DFT-PBE gives a (0001) slab of akimotoite (MgSiO3) (thickness t = 9.2 Å) an average distance from each atom to its closest neighbor of 1.824 Å, a slab thickness d between the centres of the outermost atoms of 7.451 Å and a shortest interatomic distance d_min of 1.759 Å.
DFT-PBEsol predicts that a neutral P-on-Ga antisite (P_Ga) in ordered Ga0.5Al0.5P0.5Sb0.5 (space group Pmm2, orthorhombic) (32-atom host supercell) has an average outward displacement of the defect's nearest neighbors of 0.007 Å and a maximum atomic displacement in the host lattice of 0.212 Å.